Simulation summary

Q: What does PBEsol ΔSCF on r2SCAN+rVV10 geometries give for a Cl atom (in Cl3Hf; bonded to Hf) of the adsorbed product of the step O-H* + HfCl4 → O-HfCl3* + HCl on hydroxylated monoclinic HfO$_2$($\bar{1}$11) surface (2.3 terminal OH/nm², 2.3 bridging OH/nm²) (surface coverage 0.76 nm⁻²) (remark: its lab check passed, but had no case like this; the product may have lower forms)?
A: The Cl 2p3/2 XPS peak position on a binding-energy scale zeroed at the adsorbate-free surface's vacuum level and calibrated with one measured line is 203.80 eV.

Q: What does RPBE on rescaled r2SCAN geometries give for a freestanding (110) thin film (t = 0.21 nm) of RuSi (Pm$\bar{3}$m, no. 221) (1 atom thick, at 300 K, current in the [001] direction) (remark: not checked against measurements)?
A: The ballistic conductance per unit width is 3.47 G₀/nm, the ballistic Landauer conductance per cross-sectional area G/A is 1.29 ×10¹⁵ S/m², the specific ballistic conductance (G/A) divided by its bulk value is 2.90, the conductivity relative to bulk at the same constant relaxation time is 1.48 and the relative contribution of the majority spin channel to the total ballistic conductance is 40 %.

Q: What does GGA-PBEsol give for Ta grain boundary diffusion along the Σ9 (221)[1$\bar{1}$0] symmetric tilt boundary in fcc Cu (remark: the same calculation in r2SCAN missed its lab check)?
A: The segregation energy relative to the most stable site in bulk Cu (negative = favourable) is -0.32 eV.

Task: estimate the RPBE-D3//r2SCAN+rVV10 result for CO on the bare GaN(10$\bar{1}$0) surface (associative (non-dissociative) adsorption at 1.01 nm⁻²) (remark: not checked against measurements).
Answer: energy of adsorption, negative when adsorption is favorable -0.58 eV

Task: estimate the r²SCAN result for In migration by the interstitial mechanism in Cu2O (Pn-3m) (path: the lowest for long-range travel, charge +1) (remark: a rival form or path lies close; not checked against measurements).
Answer: migration volume ΔV$_m$ = ∂E$_m$/∂P -9.4 Å^3, lowest slope of migration energy vs. tensile biaxial strain in the (001) plane among hop orientations -53 meV/%, highest slope of migration energy vs. tensile biaxial strain in the (001) plane among hop orientations 60 meV/%, min. dE_m/dε over orientations (uniaxial stress ∥ [110], tensile ε > 0) -65 meV/% and upper limit over orientations of the slope of hopping barrier versus tensile strain, uniaxial loading along [110] 43 meV/%

Task: estimate the PBE0-D3(BJ) result for the gas-phase reaction SiCl2(NH3) → SiCl2 + NH3 (remark: not checked against measurements).
Answer: enthalpy of bond dissociation at 298 K 94.8 kJ mol⁻¹ and reaction entropy at 298 K and 1 bar 139 J/(mol K)

Task: estimate the r2SCAN+rVV10 result for the reaction O-HfCl3* + MeNH2 → O-HfCl2(NHMe)* + HCl (co-reactant's ligand exchange; following O-H* + HfCl4 → O-HfCl3* + HCl; the grafted Hf is bonded to one O and one OH of the surface) on α-cristobalite SiO2(101) with 4.9 single silanols per nm² (1.63 nm² cell).
Answer: zero-point vibrational energy (ZPVE) correction to the adsorption energy of the reactant before it reacts 0.10 eV and zero-point correction to ΔE$_{rxn}$, from the separated reactants to the separated products -0.14 eV

Task: estimate the BEEF-vdW on rescaled rev-vdW-DF2 geometries result for Si-terminated IrSi(011) with one Ir atom 0.6 Å below the surface replaced by In (lattice constants ordered b < a < c, indium displaced from the site upon relaxation) (remark: the same calculation in rev-vdW-DF2 missed its lab check on pure metals).
Answer: substitution energy E$_{sub}$ with InH$_3$ gas minus 3/2 H$_2$ as the In reservoir and solid Ir as the Ir reservoir -1.50 eV

Q: What does HSE give for Zn_Mo point defect in suspended monolayer 2H-MoS$_2$ (remark: a lower bound, as the guest's own compounds aren't counted; not checked against measurements)?
A: The neutral defect formation energy under Mo-rich conditions, with μ_Zn referenced to hcp Zn is 5.86 eV and the neutral defect formation energy under S-rich conditions, with μ_Zn referenced to hcp Zn is 2.93 eV.

Task: estimate the HSE result for Cd$_{Si}$ in zinc-blende SiGe (F$\bar{4}$3m, no. 216) (ordered alloy, total magnetic moment 2 μB for q = 0 and 1 μB for q = -1) (remark: the spin is unsure).
Answer: (0/-1) defect level above the top of the valence band 0.28 eV and (0/-1) defect level below the bottom of the conduction band 0.81 eV

Task: estimate the r2SCAN on PBEsol geometries result for randomly placed interstitial N atoms in W (Im-3m) (3.0 per 100 lattice sites).
Answer: N(E$_F$) 0.45 states/(eV atom)

Task: estimate the LAK on r2SCAN geometries result for a Ga atom (bonded to 4 O; 3.61 Å from the defect) at interstitial H (charge -1; as H on metal; nearest metals Zn at 1.6 Å, In at 1.9 Å, In at 3.0 Å, Zn at 3.3 Å and Zn at 3.3 Å) in amorphous oxide with a metal composition of In:Ga:Zn = 2:2:1 (remark: such values missed their lab check; a learned potential made the glass; usually not the lowest form at this charge; includes a lasting rearrangement of the glass).
Answer: quadrupole interaction constant C_Q of the ⁷¹Ga nucleus 21.3 MHz